Si<sub>3</sub>H<sub>8</sub> adsorbed on C49 TiSi<sub>2</sub>(021) with Si termination (a < c < b setting) / rev-vdW-DF2 (remark: this method missed its lab check on binding energies; an adsorbate has partly split) / Gibbs adsorption energy within the harmonic approximation at 200 °C and 10 Pa 0.34 eV / Gibbs adsorption energy within the harmonic approximation at 300 °C and 10 Pa 0.63 eV / Gibbs adsorption energy within the harmonic approximation at 400 °C and 10 Pa 0.91 eV
RuO<sub>4</sub>/Ru(0001) adsorption system / rev-vdW-DF2 (remark: this method missed its lab check on binding energies; some starts fell apart, so it may be short-lived) / Gibbs adsorption energy within the harmonic approximation at 200 °C and 10 Pa -3.49 eV / Gibbs adsorption energy within the harmonic approximation at 300 °C and 10 Pa -3.25 eV / Gibbs adsorption energy within the harmonic approximation at 400 °C and 10 Pa -3.01 eV
CH<sub>3</sub>Cl/Mo(110) adsorption system / optB88-vdW//rev-vdW-DF2 (remark: the same calculation in rev-vdW-DF2 missed its lab check on binding energies) / Gibbs adsorption energy within the harmonic approximation at 200 °C and 10 Pa 0.41 eV / Gibbs adsorption energy within the harmonic approximation at 300 °C and 10 Pa 0.63 eV / Gibbs adsorption energy within the harmonic approximation at 400 °C and 10 Pa 0.85 eV
AlCp adsorbed on Al-terminated θ-CuAl2(001) / rev-vdW-DF2 (remark: this method missed its lab check on binding energies) / Gibbs adsorption energy within the harmonic approximation at 200 °C and 10 Pa -0.10 eV / Gibbs adsorption energy within the harmonic approximation at 300 °C and 10 Pa 0.14 eV / Gibbs adsorption energy within the harmonic approximation at 400 °C and 10 Pa 0.37 eV
cyclo[CH<sub>2</sub>CH<sub>2</sub>CH<sub>2</sub>CH<sub>2</sub>CHCH]* on W(110) / RPBE//rev-vdW-DF2 (remark: the same calculation in rev-vdW-DF2 missed its lab check on binding energies) / Gibbs adsorption energy within the harmonic approximation at 200 °C and 10 Pa 0.79 eV / Gibbs adsorption energy within the harmonic approximation at 300 °C and 10 Pa 1.07 eV / Gibbs adsorption energy within the harmonic approximation at 400 °C and 10 Pa 1.35 eV
adsorption system AlH<sub>3</sub>(N(CH<sub>3</sub>)<sub>3</sub>) on nickel (111) / RPBE//rev-vdW-DF2 (remark: the same calculation in rev-vdW-DF2 missed its lab check on binding energies) / Gibbs adsorption energy within the harmonic approximation at 200 °C and 10 Pa -0.47 eV / Gibbs adsorption energy within the harmonic approximation at 300 °C and 10 Pa -0.21 eV / Gibbs adsorption energy within the harmonic approximation at 400 °C and 10 Pa 0.05 eV
SiCl<sub>2</sub>I<sub>2</sub>(ads) on the mixed Mo–Si termination of tetragonal MoSi<sub>2</sub>(110) / optB88-vdW//rev-vdW-DF2 (remark: the same calculation in rev-vdW-DF2 missed its lab check on binding energies) / Gibbs adsorption energy within the harmonic approximation at 200 °C and 10 Pa -1.44 eV / Gibbs adsorption energy within the harmonic approximation at 300 °C and 10 Pa -1.17 eV / Gibbs adsorption energy within the harmonic approximation at 400 °C and 10 Pa -0.91 eV
HCN adsorbed on Si-terminated Mo3Si(110) / optB88-vdW//rev-vdW-DF2 (remark: the same calculation in rev-vdW-DF2 missed its lab check on binding energies) / Gibbs adsorption energy within the harmonic approximation at 200 °C and 10 Pa -0.16 eV / Gibbs adsorption energy within the harmonic approximation at 300 °C and 10 Pa 0.11 eV / Gibbs adsorption energy within the harmonic approximation at 400 °C and 10 Pa 0.37 eV